Relaxed structures from a DFT study of an adlayer of tmeda on Al-terminated Ni2Al3(10-11)

They can include metastable forms and reference structures, such as a clean host or a free molecule. Learned potentials proposed many of the starting structures, and made any amorphous part.

A slab (Al96C12H32N4Ni48), relaxed in rev-vdW-DF2 with the first 80 atoms held:
192
Lattice="14.4624 0 0 -5.5086 13.3723 0 0 0 30" pbc="T T F"
Al 3.022 0.398 6
Al 11.372 2.069 6
Al 5.26 3.741 6
Al -0.852 5.412 6
Al 7.498 7.084 6
Al 1.386 8.755 6
Al 9.737 10.427 6
Al 3.625 12.099 6
Al 5.679 1.039 6.107
Al 8.526 1.554 6.054
Al -0.432 2.711 6.107
Al 2.414 3.226 6.054
Al 7.918 4.382 6.107
Al 10.764 4.897 6.054
Al 1.806 6.054 6.107
Al 4.652 6.569 6.054
Al 10.156 7.725 6.107
Al -1.46 8.24 6.054
Al 4.044 9.397 6.107
Al 6.891 9.912 6.054
Al -2.068 11.068 6.107
Al 0.779 11.583 6.054
Al 6.283 12.74 6.107
Al -5.333 13.255 6.054
Ni 1.365 1.507 7.418
Ni 9.716 3.178 7.418
Ni 3.604 4.85 7.418
Ni -2.508 6.521 7.418
Ni 5.842 8.193 7.418
Ni -0.27 9.864 7.418
Ni 8.081 11.536 7.418
Ni 1.969 13.207 7.418
Ni 10.133 0.478 7.528
Ni 4.022 2.149 7.528
Ni 12.372 3.821 7.528
Ni 6.26 5.492 7.528
Ni 0.148 7.164 7.528
Ni 8.498 8.835 7.528
Ni 2.386 10.507 7.528
Ni -3.725 12.178 7.528
Al 5.819 0.945 8.839
Al -0.292 2.617 8.839
Al 8.058 4.288 8.839
Al 1.946 5.96 8.839
Al 10.296 7.631 8.839
Al 4.184 9.303 8.839
Al -1.928 10.974 8.839
Al 6.423 12.646 8.839
Al 2.973 0.43 8.892
Al 8.477 1.587 8.946
Al 11.324 2.102 8.892
Al 2.365 3.258 8.946
Al 5.212 3.773 8.892
Al 10.716 4.929 8.946
Al -0.9 5.445 8.892
Al 4.604 6.601 8.946
Al 7.45 7.116 8.892
Al -1.508 8.273 8.946
Al 1.338 8.788 8.892
Al 6.843 9.944 8.946
Al 9.689 10.459 8.892
Al 0.73 11.616 8.946
Al 3.577 12.131 8.892
Al -5.381 13.287 8.946
Ni 10.275 0.383 10.257
Ni 4.163 2.054 10.257
Ni 12.514 3.726 10.257
Ni 6.402 5.397 10.257
Ni 0.29 7.069 10.257
Ni 8.64 8.74 10.257
Ni 2.529 10.412 10.257
Ni -3.583 12.083 10.257
Ni 12.932 1.025 10.366
Ni 6.82 2.696 10.366
Ni 0.708 4.368 10.366
Ni 9.058 6.04 10.366
Ni 2.946 7.711 10.366
Ni -3.166 9.383 10.366
Ni 5.185 11.054 10.366
Ni -0.927 12.726 10.366
Al 2.495 3.168 11.644
Al -1.378 8.193 11.642
Al 0.854 11.523 11.647
Al 5.825 0.948 11.685
Al 8.62 1.503 11.703
Al 11.267 2.132 11.739
Al -0.343 2.655 11.743
Al 8.04 4.298 11.706
Al 10.856 4.828 11.697
Al -0.94 5.492 11.743
Al 1.95 5.959 11.687
Al 4.745 6.513 11.705
Al 7.395 7.147 11.743
Al 10.265 7.655 11.728
Al 4.174 9.309 11.7
Al 6.973 9.843 11.704
Al 9.635 10.492 11.746
Al -1.97 11 11.73
Al 6.393 12.662 11.719
Al -5.244 13.198 11.651
Al 2.951 0.455 11.784
Al 5.166 3.8 11.777
Al 1.311 8.805 11.795
Al 3.521 12.156 11.77
Ni 13.106 0.92 13.12
Ni 6.986 2.593 13.219
Ni 0.882 4.219 13.188
Ni 9.227 5.946 13.159
Ni 3.106 7.593 13.225
Ni -2.982 9.261 13.181
Ni 5.348 10.973 13.2
Ni -0.763 12.598 13.188
Ni 1.291 1.538 13.263
Ni 9.618 3.257 13.335
Ni 3.51 4.958 13.329
Ni -2.627 6.53 13.326
Ni 5.729 8.279 13.33
Ni -0.361 9.915 13.274
Ni 7.957 11.561 13.335
Ni 1.883 13.335 13.328
Al 5.48 1.153 14.368
Al 11.446 2.147 14.384
Al 2.721 3.014 14.409
Al 7.797 4.511 14.412
Al -0.951 5.225 14.39
Al 1.583 6.138 14.368
Al 7.529 7.152 14.385
Al -1.166 7.993 14.408
Al 3.89 9.528 14.393
Al 9.727 10.391 14.406
Al 1.057 11.425 14.413
Al 3.658 12.19 14.449
Al 2.977 0.305 14.506
Al 5.276 3.814 14.463
Al 10.111 7.775 14.501
Al 1.379 8.77 14.519
Al -2.119 11.07 14.512
Al 6.223 12.866 14.478
Al -5.158 13.103 14.466
Al -0.41 2.646 14.573
Al 8.737 1.49 14.662
Al 10.802 4.824 14.695
Al 4.847 6.497 14.659
Al 6.974 9.824 14.679
H 8.337 3.746 16.68
H 4.445 8.76 16.663
H 6.497 2.172 16.848
H 10.958 2.73 16.847
H 7.056 7.733 16.829
H 6.864 0.42 16.917
N 8.561 1.685 16.93
H 2.954 5.446 16.91
N 4.659 6.699 16.927
H 2.598 7.202 16.854
N 10.699 4.798 16.979
N 6.82 9.801 16.967
H -1.701 4.328 17.138
H 8.778 5.713 17.112
H -2.076 6.075 17.105
H 8.882 9.332 17.133
H 4.893 10.716 17.099
H 8.506 11.077 17.123
H 6.275 11.819 17.227
H 10.451 0.774 17.317
C 7.152 1.411 17.298
H 6.538 5.777 17.317
C 3.248 6.433 17.295
H 10.155 6.812 17.283
C 8.867 3.074 17.384
H 5.136 4.7 17.386
C 4.972 8.09 17.37
C 6.46 8.432 17.445
H 3.545 13.059 17.368
C 10.354 3.424 17.457
C 12.061 5.098 17.489
C 9.781 5.811 17.549
C 8.177 10.095 17.492
C 5.902 10.825 17.519
C 9.404 0.693 17.638
C 5.493 5.707 17.644
H 7.033 1.429 18.398
H 8.402 3.218 18.379
H 3.132 6.446 18.396
H 4.505 8.246 18.362
H 10.704 3.333 18.503
H 6.809 8.335 18.492
H 12.05 5.119 18.595
H 8.158 10.103 18.598
H 5.868 10.758 18.624
H 9.318 0.832 18.733
H 9.737 5.717 18.652
H 5.413 5.858 18.738

A slab (Al96C12H32N4Ni48), relaxed in rev-vdW-DF2 with the first 80 atoms held:
192
Lattice="14.4624 0 0 -5.5086 13.3723 0 0 0 30" pbc="T T F"
Al 3.022 0.398 6
Al 11.372 2.069 6
Al 5.26 3.741 6
Al -0.852 5.412 6
Al 7.498 7.084 6
Al 1.386 8.755 6
Al 9.737 10.427 6
Al 3.625 12.099 6
Al 5.679 1.039 6.107
Al 8.526 1.554 6.054
Al -0.432 2.711 6.107
Al 2.414 3.226 6.054
Al 7.918 4.382 6.107
Al 10.764 4.897 6.054
Al 1.806 6.054 6.107
Al 4.652 6.569 6.054
Al 10.156 7.725 6.107
Al -1.46 8.24 6.054
Al 4.044 9.397 6.107
Al 6.891 9.912 6.054
Al -2.068 11.068 6.107
Al 0.779 11.583 6.054
Al 6.283 12.74 6.107
Al -5.333 13.255 6.054
Ni 1.365 1.507 7.418
Ni 9.716 3.178 7.418
Ni 3.604 4.85 7.418
Ni -2.508 6.521 7.418
Ni 5.842 8.193 7.418
Ni -0.27 9.864 7.418
Ni 8.081 11.536 7.418
Ni 1.969 13.207 7.418
Ni 10.133 0.478 7.528
Ni 4.022 2.149 7.528
Ni 12.372 3.821 7.528
Ni 6.26 5.492 7.528
Ni 0.148 7.164 7.528
Ni 8.498 8.835 7.528
Ni 2.386 10.507 7.528
Ni -3.725 12.178 7.528
Al 5.819 0.945 8.839
Al -0.292 2.617 8.839
Al 8.058 4.288 8.839
Al 1.946 5.96 8.839
Al 10.296 7.631 8.839
Al 4.184 9.303 8.839
Al -1.928 10.974 8.839
Al 6.423 12.646 8.839
Al 2.973 0.43 8.892
Al 8.477 1.587 8.946
Al 11.324 2.102 8.892
Al 2.365 3.258 8.946
Al 5.212 3.773 8.892
Al 10.716 4.929 8.946
Al -0.9 5.445 8.892
Al 4.604 6.601 8.946
Al 7.45 7.116 8.892
Al -1.508 8.273 8.946
Al 1.338 8.788 8.892
Al 6.843 9.944 8.946
Al 9.689 10.459 8.892
Al 0.73 11.616 8.946
Al 3.577 12.131 8.892
Al -5.381 13.287 8.946
Ni 10.275 0.383 10.257
Ni 4.163 2.054 10.257
Ni 12.514 3.726 10.257
Ni 6.402 5.397 10.257
Ni 0.29 7.069 10.257
Ni 8.64 8.74 10.257
Ni 2.529 10.412 10.257
Ni -3.583 12.083 10.257
Ni 12.932 1.025 10.366
Ni 6.82 2.696 10.366
Ni 0.708 4.368 10.366
Ni 9.058 6.04 10.366
Ni 2.946 7.711 10.366
Ni -3.166 9.383 10.366
Ni 5.185 11.054 10.366
Ni -0.927 12.726 10.366
Al 8.607 1.501 11.648
Al 2.492 3.173 11.644
Al 10.837 4.843 11.646
Al 4.74 6.503 11.649
Al 5.819 0.938 11.687
Al -0.313 2.633 11.718
Al 8.018 4.318 11.728
Al -0.961 5.469 11.74
Al 1.889 5.989 11.744
Al 10.267 7.65 11.72
Al -1.358 8.186 11.697
Al 1.296 8.829 11.743
Al 4.186 9.309 11.688
Al 6.987 9.861 11.702
Al 9.64 10.499 11.743
Al -1.946 10.991 11.713
Al 0.867 11.515 11.7
Al 6.411 12.651 11.701
Al -5.248 13.192 11.707
Al 2.926 0.467 11.751
Al 11.288 2.122 11.787
Al 5.178 3.781 11.784
Al 7.404 7.15 11.769
Al 3.537 12.164 11.779
Ni 3.11 7.582 13.122
Ni 13.09 0.935 13.208
Ni 6.998 2.59 13.188
Ni 0.906 4.259 13.189
Ni 9.228 5.927 13.182
Ni -3.012 9.268 13.158
Ni 5.339 10.929 13.216
Ni -0.754 12.604 13.216
Ni 1.23 1.547 13.335
Ni 9.632 3.251 13.27
Ni 3.542 4.899 13.261
Ni -2.572 6.633 13.332
Ni 5.763 8.298 13.333
Ni -0.37 9.916 13.331
Ni 7.96 11.611 13.331
Ni 1.827 13.241 13.33
Al 2.95 0.322 14.406
Al 5.496 1.175 14.369
Al 8.783 1.374 14.416
Al 2.725 3.013 14.413
Al 11.069 4.744 14.418
Al -0.737 5.547 14.387
Al 1.32 8.618 14.389
Al 3.842 9.45 14.384
Al 9.728 10.436 14.386
Al -2.183 11.108 14.435
Al 6.115 12.843 14.396
Al 11.375 2.098 14.505
Al -0.539 2.846 14.456
Al 5.322 3.806 14.507
Al 7.89 4.428 14.51
Al 4.859 6.453 14.455
Al 7.504 7.09 14.457
Al 10.055 7.787 14.476
Al 3.579 12.073 14.468
Al 1.869 6.04 14.576
Al -1.382 8.225 14.696
Al 7.078 9.822 14.664
Al 0.958 11.385 14.654
Al -5.256 13.151 14.674
H -1.303 10.915 16.695
H 6.69 12.096 16.665
H 0.631 8.874 16.848
H 4.845 10.54 16.835
H 9.295 11.062 16.83
H -0.542 13.208 16.829
H 6.725 0.163 16.909
H 5.188 8.783 16.936
N 6.897 10.033 16.931
N 0.692 11.485 16.934
N -1.382 8.332 16.98
N -5.399 13.131 16.972
H 12.649 0.684 17.112
H 1.805 1.023 17.125
H -1.924 6.285 17.102
H -0.164 6.6 17.128
H -2.953 9.767 17.135
H -3.344 12.647 17.132
H -0.431 1.78 17.238
H 11.013 8.071 17.279
H 8.775 9.108 17.321
C 5.486 9.777 17.301
H 2.246 10.085 17.339
C 0.407 12.896 17.289
H 7.375 8.031 17.388
C -0.475 10.677 17.394
C 7.214 11.425 17.372
H 2.726 11.792 17.373
C 8.702 11.762 17.448
C 1.468 0.044 17.495
C 13.66 0.786 17.527
C -1.141 6.955 17.484
C -0.24 9.169 17.461
C -2.666 8.793 17.556
C 7.73 9.038 17.646
C 1.927 11.088 17.648
H 5.367 9.816 18.402
H -0.778 11.051 18.392
H 6.747 11.583 18.364
H 0.336 13.008 18.388
H -0.021 8.874 18.506
H 9.05 11.662 18.495
H 1.452 0.051 18.602
H 13.629 0.719 18.631
H -1.159 6.954 18.591
H -2.597 8.852 18.66
H 7.649 9.188 18.74
H 1.765 11.126 18.742

A slab (Al96C12H32N4Ni48), relaxed in rev-vdW-DF2 with the first 80 atoms held:
192
Lattice="14.4624 0 0 -5.5086 13.3723 0 0 0 30" pbc="T T F"
Al 3.022 0.398 6
Al 11.372 2.069 6
Al 5.26 3.741 6
Al -0.852 5.412 6
Al 7.498 7.084 6
Al 1.386 8.755 6
Al 9.737 10.427 6
Al 3.625 12.099 6
Al 5.679 1.039 6.107
Al 8.526 1.554 6.054
Al -0.432 2.711 6.107
Al 2.414 3.226 6.054
Al 7.918 4.382 6.107
Al 10.764 4.897 6.054
Al 1.806 6.054 6.107
Al 4.652 6.569 6.054
Al 10.156 7.725 6.107
Al -1.46 8.24 6.054
Al 4.044 9.397 6.107
Al 6.891 9.912 6.054
Al -2.068 11.068 6.107
Al 0.779 11.583 6.054
Al 6.283 12.74 6.107
Al -5.333 13.255 6.054
Ni 1.365 1.507 7.418
Ni 9.716 3.178 7.418
Ni 3.604 4.85 7.418
Ni -2.508 6.521 7.418
Ni 5.842 8.193 7.418
Ni -0.27 9.864 7.418
Ni 8.081 11.536 7.418
Ni 1.969 13.207 7.418
Ni 10.133 0.478 7.528
Ni 4.022 2.149 7.528
Ni 12.372 3.821 7.528
Ni 6.26 5.492 7.528
Ni 0.148 7.164 7.528
Ni 8.498 8.835 7.528
Ni 2.386 10.507 7.528
Ni -3.725 12.178 7.528
Al 5.819 0.945 8.839
Al -0.292 2.617 8.839
Al 8.058 4.288 8.839
Al 1.946 5.96 8.839
Al 10.296 7.631 8.839
Al 4.184 9.303 8.839
Al -1.928 10.974 8.839
Al 6.423 12.646 8.839
Al 2.973 0.43 8.892
Al 8.477 1.587 8.946
Al 11.324 2.102 8.892
Al 2.365 3.258 8.946
Al 5.212 3.773 8.892
Al 10.716 4.929 8.946
Al -0.9 5.445 8.892
Al 4.604 6.601 8.946
Al 7.45 7.116 8.892
Al -1.508 8.273 8.946
Al 1.338 8.788 8.892
Al 6.843 9.944 8.946
Al 9.689 10.459 8.892
Al 0.73 11.616 8.946
Al 3.577 12.131 8.892
Al -5.381 13.287 8.946
Ni 10.275 0.383 10.257
Ni 4.163 2.054 10.257
Ni 12.514 3.726 10.257
Ni 6.402 5.397 10.257
Ni 0.29 7.069 10.257
Ni 8.64 8.74 10.257
Ni 2.529 10.412 10.257
Ni -3.583 12.083 10.257
Ni 12.932 1.025 10.366
Ni 6.82 2.696 10.366
Ni 0.708 4.368 10.366
Ni 9.058 6.04 10.366
Ni 2.946 7.711 10.366
Ni -3.166 9.383 10.366
Ni 5.185 11.054 10.366
Ni -0.927 12.726 10.366
Al 10.848 4.849 11.643
Al -1.386 8.186 11.642
Al 6.964 9.87 11.623
Al 0.855 11.53 11.646
Al -5.26 13.194 11.644
Al 5.788 0.974 11.724
Al 8.621 1.489 11.679
Al 11.286 2.152 11.737
Al -0.299 2.618 11.701
Al 2.513 3.174 11.703
Al 8.037 4.296 11.707
Al 1.937 5.964 11.706
Al 4.739 6.5 11.705
Al 10.267 7.655 11.717
Al 4.154 9.33 11.739
Al -1.963 10.996 11.717
Al 3.516 12.152 11.729
Al 2.922 0.46 11.767
Al 5.169 3.805 11.753
Al -0.931 5.468 11.791
Al 7.403 7.151 11.753
Al 1.296 8.809 11.778
Al 9.655 10.479 11.798
Al 6.372 12.678 11.751
Ni 13.108 0.871 13.216
Ni 7.019 2.561 13.199
Ni 0.872 4.248 13.221
Ni 9.23 5.919 13.17
Ni 3.108 7.617 13.205
Ni -2.99 9.267 13.209
Ni 5.404 10.938 13.22
Ni -0.76 12.627 13.169
Ni 1.299 1.616 13.323
Ni 9.605 3.2 13.296
Ni 3.501 4.92 13.34
Ni -2.612 6.581 13.277
Ni 5.72 8.2 13.325
Ni -0.364 9.941 13.266
Ni 7.997 11.596 13.296
Ni 1.892 13.29 13.286
Al 7.237 9.645 14.33
Al 11.342 2 14.374
Al -0.59 2.774 14.4
Al 5.283 3.744 14.401
Al 7.854 4.413 14.446
Al 11.01 4.699 14.425
Al 1.651 6.167 14.403
Al 7.454 6.984 14.421
Al -1.179 8.063 14.413
Al 1.01 11.456 14.438
Al 3.651 12.1 14.361
Al -5.012 13.074 14.393
Al 3.074 0.455 14.457
Al 5.626 1.094 14.493
Al -0.877 5.404 14.509
Al 10.038 7.777 14.472
Al 1.411 8.817 14.487
Al 3.997 9.468 14.497
Al 9.781 10.426 14.528
Al -2.132 11.15 14.479
Al 8.743 1.376 14.65
Al 6.254 12.749 14.625
Al 2.607 3.145 14.671
Al 4.738 6.46 14.686
H 2.228 5.401 16.679
H 5.771 10.561 16.825
N 8.752 1.42 16.946
H 10.825 1.662 16.881
H 0.749 2.083 16.928
N 2.445 3.34 16.941
H 0.381 3.837 16.886
H 4.842 4.379 16.854
H 7.54 10.888 16.851
H 4.232 12.37 16.879
N 6.303 12.608 16.885
H 7.505 3.129 16.975
H 9.262 3.476 16.98
N 4.59 6.447 16.983
H 12.793 1.11 17.123
H 6.653 5.983 17.149
H 2.656 7.349 17.133
H 6.276 7.724 17.117
H 8.348 13.053 17.117
H 6.721 0.925 17.211
H 4.023 8.462 17.242
H 2.29 12.894 17.159
H 4.333 2.421 17.317
C 1.039 3.069 17.319
C 6.563 11.197 17.253
H 2.939 1.338 17.383
C 8.48 2.811 17.375
C 2.754 4.731 17.387
C 12.886 0.07 17.466
C 7.706 0.551 17.53
C 10.108 1.071 17.477
C 4.24 5.077 17.465
C 5.947 6.748 17.501
C 3.668 7.464 17.541
C 4.965 12.954 17.462
C 3.289 2.347 17.646
H 0.931 3.076 18.421
H 2.285 4.885 18.378
H 6.571 11.082 18.354
H 10.16 1.444 18.518
H 8.466 2.879 18.481
H 4.586 4.986 18.513
H 4.944 12.566 18.498
H 12.859 0.027 18.571
H 7.762 0.564 18.636
H 5.932 6.768 18.608
H 3.646 7.399 18.646
H 3.211 2.49 18.741

A slab (Al96C12H32N4Ni48), relaxed in rev-vdW-DF2 with the first 80 atoms held:
192
Lattice="14.4624 0 0 -5.5086 13.3723 0 0 0 30" pbc="T T F"
Al 3.022 0.398 6
Al 11.372 2.069 6
Al 5.26 3.741 6
Al -0.852 5.412 6
Al 7.498 7.084 6
Al 1.386 8.755 6
Al 9.737 10.427 6
Al 3.625 12.099 6
Al 5.679 1.039 6.107
Al 8.526 1.554 6.054
Al -0.432 2.711 6.107
Al 2.414 3.226 6.054
Al 7.918 4.382 6.107
Al 10.764 4.897 6.054
Al 1.806 6.054 6.107
Al 4.652 6.569 6.054
Al 10.156 7.725 6.107
Al -1.46 8.24 6.054
Al 4.044 9.397 6.107
Al 6.891 9.912 6.054
Al -2.068 11.068 6.107
Al 0.779 11.583 6.054
Al 6.283 12.74 6.107
Al -5.333 13.255 6.054
Ni 1.365 1.507 7.418
Ni 9.716 3.178 7.418
Ni 3.604 4.85 7.418
Ni -2.508 6.521 7.418
Ni 5.842 8.193 7.418
Ni -0.27 9.864 7.418
Ni 8.081 11.536 7.418
Ni 1.969 13.207 7.418
Ni 10.133 0.478 7.528
Ni 4.022 2.149 7.528
Ni 12.372 3.821 7.528
Ni 6.26 5.492 7.528
Ni 0.148 7.164 7.528
Ni 8.498 8.835 7.528
Ni 2.386 10.507 7.528
Ni -3.725 12.178 7.528
Al 5.819 0.945 8.839
Al -0.292 2.617 8.839
Al 8.058 4.288 8.839
Al 1.946 5.96 8.839
Al 10.296 7.631 8.839
Al 4.184 9.303 8.839
Al -1.928 10.974 8.839
Al 6.423 12.646 8.839
Al 2.973 0.43 8.892
Al 8.477 1.587 8.946
Al 11.324 2.102 8.892
Al 2.365 3.258 8.946
Al 5.212 3.773 8.892
Al 10.716 4.929 8.946
Al -0.9 5.445 8.892
Al 4.604 6.601 8.946
Al 7.45 7.116 8.892
Al -1.508 8.273 8.946
Al 1.338 8.788 8.892
Al 6.843 9.944 8.946
Al 9.689 10.459 8.892
Al 0.73 11.616 8.946
Al 3.577 12.131 8.892
Al -5.381 13.287 8.946
Ni 10.275 0.383 10.257
Ni 4.163 2.054 10.257
Ni 12.514 3.726 10.257
Ni 6.402 5.397 10.257
Ni 0.29 7.069 10.257
Ni 8.64 8.74 10.257
Ni 2.529 10.412 10.257
Ni -3.583 12.083 10.257
Ni 12.932 1.025 10.366
Ni 6.82 2.696 10.366
Ni 0.708 4.368 10.366
Ni 9.058 6.04 10.366
Ni 2.946 7.711 10.366
Ni -3.166 9.383 10.366
Ni 5.185 11.054 10.366
Ni -0.927 12.726 10.366
Al 2.493 3.178 11.642
Al 10.843 4.854 11.626
Al 4.732 6.514 11.643
Al -1.39 8.186 11.64
Al -5.252 13.209 11.648
Al 5.814 0.954 11.705
Al 8.612 1.484 11.703
Al -0.327 2.644 11.719
Al 8.052 4.294 11.707
Al 1.917 5.979 11.715
Al 7.395 7.126 11.739
Al 1.28 8.818 11.74
Al 4.142 9.336 11.742
Al 6.98 9.838 11.679
Al 9.638 10.511 11.726
Al -1.964 10.991 11.733
Al 0.877 11.531 11.705
Al 6.411 12.645 11.691
Al 2.937 0.462 11.778
Al 11.28 2.131 11.78
Al 5.18 3.794 11.791
Al -0.93 5.47 11.798
Al 10.249 7.667 11.751
Al 3.534 12.165 11.751
Ni 13.086 0.912 13.171
Ni 6.999 2.585 13.231
Ni 0.885 4.255 13.21
Ni 9.281 5.933 13.22
Ni 3.127 7.602 13.17
Ni -2.982 9.236 13.215
Ni 5.378 10.91 13.201
Ni -0.785 12.616 13.195
Ni 1.256 1.566 13.266
Ni 9.592 3.189 13.326
Ni 3.512 4.922 13.278
Ni -2.586 6.59 13.296
Ni 5.785 8.269 13.279
Ni -0.33 9.975 13.321
Ni 7.956 11.573 13.3
Ni 1.859 13.269 13.339
Al 11.091 4.655 14.336
Al 5.515 1.139 14.402
Al 2.687 3.034 14.413
Al 7.815 4.495 14.41
Al 4.926 6.417 14.429
Al 7.554 7.125 14.377
Al -1.103 8.052 14.382
Al 1.486 8.873 14.395
Al 9.733 10.403 14.358
Al 3.57 11.988 14.394
Al 6.127 12.81 14.399
Al -5.129 13.088 14.435
Al 2.972 0.356 14.487
Al 11.357 2.024 14.486
Al -0.529 2.754 14.483
Al 5.265 3.769 14.509
Al -0.814 5.402 14.529
Al 1.724 6.157 14.467
Al 4.06 9.386 14.544
Al -2.163 11.092 14.49
Al 10.143 7.76 14.624
Al 7.122 9.752 14.65
Al 8.714 1.357 14.661
Al 0.861 11.563 14.697
H 6.455 0.892 16.672
H 9.643 5.607 16.825
H 9.237 10.071 16.849
N 8.456 1.426 16.944
H 7.258 3.177 16.883
H 9.028 3.453 16.934
H 11.416 5.899 16.855
H 8.136 7.42 16.901
N 10.207 7.639 16.888
N 7.162 9.836 16.944
H 5.92 11.545 16.941
H 7.677 11.893 16.924
H 2.833 12.187 16.856
N 0.811 11.686 16.976
H -2.203 8.054 17.111
H -3.242 9.498 17.121
H 0.227 9.652 17.092
H 1.989 9.928 17.135
H -0.725 13.168 17.141
H 6.2 7.949 17.208
H -1.272 11.491 17.242
C 8.206 2.835 17.322
C 10.445 6.225 17.257
H 5.133 9.362 17.261
C 6.898 11.238 17.342
H 4.466 13.357 17.331
C 7.265 0.641 17.384
H 10.502 1.67 17.39
C 8.878 8.005 17.472
C -3.165 8.457 17.464
C 8.524 9.496 17.465
C 1.018 10.307 17.484
C -0.467 12.179 17.542
C 1.965 12.502 17.463
C 6.122 8.985 17.564
C 9.68 0.99 17.655
H 6.948 1.024 18.373
H 8.156 2.935 18.423
H 10.448 6.106 18.357
H 6.893 11.332 18.445
H 8.863 7.633 18.515
H 8.59 9.889 18.497
H 2.169 12.21 18.512
H -3.188 8.413 18.57
H 0.989 10.306 18.591
H -0.409 12.216 18.647
H 9.516 1.014 18.749
H 6.203 9.015 18.668
